Calculations on CdI2-type silicon disulfide (+2.25% uniaxial strain along [11-20]) with HSE06+D3(BJ) yield a calculated smallest valence-to-conduction band gap at the same k-point of 2.827 eV, an energy difference ΔE with respect to the unstrained lattice of 5.597 meV/atom and a uniaxial stress (+ tensile, − compressive) of 4.602 GPa.

Calculations on NTaV₂ (C2/m) with r²SCAN yield a lattice parameter a of 7.961 Å, a unit cell dimension b of 4.396 Å, a cell length c of 2.836 Å, a volumetric mass density of 9.992 g/cm³, a mean NN distance of 2.012 Å and a lattice parameter β (conventional cell) of 96.34 degrees.

Calculations on AlAsBGa₂N₃ (Pm) with PBEsol yield a Debye temperature from elastic constants of 630.6 K.

With rVV10, we obtain for Br₄CoF₄Ni₃ (Cm) (remark: not the ground state; doubtful) a CBM effective mass of 3.23 m_0.

Calculations on CaClNSr (R3m) with BLYP+D3(BJ) (remark: doubtful) yield a directionally averaged hole effective mass (harmonic mean) of 2.494 m_0.

With GLLB-SC, we obtain for BaSr2ZnSi2O8 (P-3m1) (-2.25% biaxial strain in the (11-20) plane, other dimensions held) a calculated smallest valence-to-conduction band gap at the same k-point of 8.294 eV.

Calculations on Ga₃Hf₂Ir₃Mg₃Ti (Imm2) with HSE06 yield a calculated energy gap of 1.53 eV.

With r2SCAN+SOC, we obtain for Ca₂CdSe₂Te₂Zn (Pmm2) a formation energy of -1.18 eV per atom.